wurtzite GaN (P63mc), W on Ga's site, charge +2, spin 1/2, about Cs symmetry, nucleus: Ga with 4 N at 1.92 to 2.03 Å, 3.27 Å from the atom with the most spin, mean of 2 alike
functional: DD-PBE0 on HSE06 geometries
remark: the isotropic part lacks core polarization
gallium-69 contact hyperfine constant: 41.9 MHz
dipolar hyperfine coupling T(⁶⁹Ga) (A∥ = A_iso + 2T): 2.34 MHz

zinc-blende gallium arsenide, point defect Ir_i, charge +2, spin 1/2, about Cs symmetry, nucleus: Ga with 4 As at 2.44 to 2.47 Å, 4.1 Å from the atom with the most spin, mean of 2 alike
functional: HSE06
remark: the isotropic part lacks core polarization
gallium-69 contact hyperfine constant: 79.2 MHz
dipolar hyperfine coupling T(⁶⁹Ga) (A∥ = A_iso + 2T): 7.60 MHz

monoclinic gallium oxide, F_O-Ti_Ga pair, charge +1, spin 1/2, on the O site with 3 Ga at a mean 1.91 Å and the Ga site with 6 O at a mean 2.00 Å, about C1 symmetry, nucleus: Ga with 4 O at 1.83 to 1.88 Å, 3.45 Å from the atom with the most spin
functional: r2SCAN on HSE06 geometries
remark: rough, as it's sensitive to the k-mesh; the isotropic part lacks core polarization; in a test radical the isotropic part was over 25% off the all-electron value
gallium-69 contact hyperfine constant: 25.9 MHz
dipolar hyperfine coupling T(⁶⁹Ga) (A∥ = A_iso + 2T): 0.78 MHz

zinc-blende gallium phosphide, O_P-v_Ga pair, charge 0, spin 1, about C3v symmetry, nucleus: Ga with 4 P at 2.36 to 2.37 Å, 4.65 Å from the atom with the most spin, mean of 3 alike
functional: HSE06
remark: the isotropic part lacks core polarization
gallium-69 contact hyperfine constant: -4.89 MHz
dipolar hyperfine coupling T(⁶⁹Ga) (A∥ = A_iso + 2T): -0.13 MHz